Calculated properties

Q: What does r²SCAN give for MgRuF6 (space group R-3, #148)?
A: The E_above_hull is 0.0 meV per atom, the cohesive energy is 4.34 eV atom⁻¹ and the volumetric mass density is 3.97 g/cm^3.

Task: estimate the r2SCAN+SOC result for BaSrCaMoO6 (space group F-43m).
Answer: spin-orbit split-off energy 0.018 eV, spin splitting of the valence band 0.00 meV and spin splitting ΔCB 0.00 meV